DFT results

Compound; Symmetry; Case; Method; Remark; Result
amorphous-phase Ga2O3; -; "Ga atom (neighbours O at 1.88, 1.89, 1.94, 1.95 and 1.99 Å; nearest metal Ga at 2.90 Å; 2.34 Å from the defect) at interstitial H (charge 0; as H on metal; nearest metals Ga at 1.8 Å, Ga at 2.3 Å, Ga at 2.7 Å, Ga at 3.0 Å and Ga at 3.0 Å)"; HSE06 on r²SCAN geometries; "a learned potential made the glass; this method's Ga and In couplings were 30 to 70% too small in two measured radicals; the isotropic part lacks core polarization; this form is never the stable one in HSE06"; "⁶⁹Ga Fermi-contact hyperfine constant -29.7 MHz; ⁶⁹Ga hyperfine tensor principal component with the smallest absolute value -23.8 MHz; ⁶⁹Ga hyperfine tensor eigenvalue of second-largest magnitude -32.5 MHz; largest-magnitude principal component of the gallium-69 hyperfine interaction -32.9 MHz"
Sc-doped wurtzite GaN with Sc on 33.3% of cation sites; -; (0001) film at +2% biaxial strain, one quasi-random Ga32Sc16N48 cell, single domain; DFT-LDA; not checked against measurements; "C11 273 GPa; C12 134 GPa; C13 122 GPa; C33 185 GPa; C44 86 GPa"
GaN; P63mc; Ga-site Cd at the (11-20) prism-plane stacking fault, with a shift of 1/2[1-101], charge -1; PBEsol on r²SCAN geometries; not checked against measurements; ΔE_seg (site adjacent to the fault plane, nearest position, negative = segregation favored) -0.273 eV
amorphous SiO2 film with TiN(001) top and bottom electrodes and 1.7 × 10¹⁴ cm⁻² of extra oxygen; -; "Ti atom (bonded to 5 N at 2.06 to 2.17 Å and 1 H at 2.09 Å; bonded to the added H; in the electrode's outer plane) at interstitial H (2.0 Å into the amorphous SiO2 from the electrode's outer plane) in a stack"; PBEsol ΔSCF on r²SCAN geometries; "atoms' shifts narrowly missed their lab check; one small model of the interface"; "XPS binding-energy shift of Ti 2p from the same atom's defect-free value 0.16 eV; Ti 2p chemical shift due to initial-state effects, relative to the same atom in the defect-free system 0.18 eV; final-state contribution to the Ti 2p core-level shift relative to the same atom without the defect -0.02 eV"
Si-rich antiphase boundary on (0 0 1) with displacement vector 1/3[0 0 -1] in C11b MoSi2; -; -; RPBE; not checked against measurements; specific energy of the antiphase boundary, referenced to an elemental silicon reservoir 2.220 J/m²
V_O centre in the near-interface region of Al2O3 on cation-terminated In0.5Ga0.5As(001); -; 0.0 Å into the amorphous Al2O3 from interface 2, the lower cation-terminated (001) face of In0.5Ga0.5As against Al2O3, at a site bonded to 1 Al + 1 Ga + 1 In, Fermi level at the VBM of In0.5Ga0.5As, against O2 molecules; r2SCAN meta-GGA; "one site in one model; a lower structure may be missing; not checked against measurements"; formation energy of the +2 charge state 1.83 eV
the aqueous equilibrium [Cr(H2O)6]³⁺ + C3H2O4²⁻ ⇌ [Cr(C3H2O4)(H2O)4]⁺ + 2 H2O; -; ligand, in any protonation state: malonate; r²SCAN-D4/SMD//B3LYP-D4 with no outer waters; "the same calculation in ωB97M-V/SMD missed its lab check; the method's mean absolute error on like measurements is 8.8 log units"; log stability constant (log₁₀ K) at 25 °C 28.9
ZrO2:La,Ta (6.25 and 6.25 cat%, respectively) in the monoclinic P21/c phase; -; stress-free, one quasi-random Zr28La2Ta2O64 cell; HSE06 on r²SCAN+rVV10 geometries; not checked against measurements; calculated band gap (counting any defect levels) 5.10 eV
Zn adatom on free-standing single-layer hexagonal BN with an SW defect; -; at the transition state for passing through; r²SCAN+rVV10; the atom heals the defect; "z − z_mid, with z_mid the mid-plane of the sheet 1.34 Å; q_Bader(Zn) 1.01 e; Hirshfeld-partitioned spin magnetization on Zn 0.00 μ_B; net spin moment 0 μ_B; shortest Zn–N interatomic distance 1.83 Å; shortest Zn–B interatomic distance 2.07 Å"
Ta(NtBu)(NEt2)3 adsorbed on Ge(100)-(2×1), with one Cl on each dimer atom; -; coverage 0.39 per nm², intact; HSE06-D3//r²SCAN+rVV10; "not checked against measurements; the gap nearly closes, so it's sensitive to the cell and method"; adsorbate binding energy Eb (more negative = stronger binding) -0.74 eV
aqueous conversion of [Ca(H2O)9]²⁺ (tricapped trigonal prismatic, singlet) to [Ca(H2O)8]²⁺ (square antiprismatic, singlet); -; balanced by liquid water; ωB97M-V/SMD//B3LYP-D4 with no outer waters; not checked against measurements; ΔG⦵ at 25 °C -18.5 kJ mol⁻¹
the gas-phase dissociation Mn(MeCp)(CO) → Mn(CO) + MeCp; -; -; B2GP-PLYP-D3(BJ)//ωB97X-D3(BJ); "not checked against measurements; spin-contaminated; a ligand is only loosely held, with no true bond"; BDE(0 K) 2.58 eV
O vacancy binding two H atoms in amorphous In-Zn-O (In:Zn = 2:1); -; mean over sites; HISS; "a learned potential made the glass; not checked against measurements; in r2SCAN it would probably ionise first at some sites"; Ea,min of a single metal-to-metal H hop, q = 0 1.02 eV
a-SiO2 (4.1 OH/nm²); -; "reaction [CHO2]* + MoCl5 → Cl* + [CHO2]MoCl4 at a full inhibitor layer of HCOOH (bound by HCOOH + OH* → CHO2* + H2O; 4.1 per nm²), less one molecule per cell,, 1.45 nm² cell"; r²SCAN+rVV10; "an unconfirmed saddle; one patch of a glass that a learned potential made; the slab has a lower form"; "transition-state Bader charge of the reacting Si atom 3.30 e; transition-state Bader charge of the reacting O atom -1.34 e; transition-state Bader charge of the reacting Mo atom 2.16 e; transition-state Bader charge of the reacting Cl atom -0.70 e"
SiO2/Si0.25Ge0.75(001) stack (unstrained substrate); -; "Si atom (bonded to 2 Si at 2.39 to 2.43 Å and 2 Ge at 2.42 to 2.44 Å; 2.3 Å into the Si0.25Ge0.75 from the interface) in a stack"; PBEsol ΔSCF on HSE06 geometries; "atoms' shifts narrowly missed their lab check; one small model of the interface; the alloy is an ordered stand-in; the frozen core made Si's shifts 12% too large in test molecules"; "silicon 2p binding energy minus its average over the interior of the Si0.25Ge0.75 -0.11 eV; Si 2p BE shift due to initial-state effects, relative to the average BE inside the Si0.25Ge0.75 -0.14 eV; final-state contribution to the Si 2p core-level shift relative to the mean line inside the Si0.25Ge0.75 0.03 eV"
Zr3Al3C5; P63/mmc; r2SCAN structure; LAK + Boltzmann transport with a constant mean free path; not checked against measurements; "three-axis average of the transverse orbital MR at a field-mean free path product of 100 T nm 0.77 %; three-axis average of the transverse orbital MR at a field-mean free path product of 1000 T nm 46 %; ordinary (orbital) longitudinal magnetoresistance averaged over three axes at a field–mean-free-path product of 100 T nm 0.020 %; ordinary (orbital) longitudinal magnetoresistance averaged over three axes at a field–mean-free-path product of 1000 T nm 0.83 %"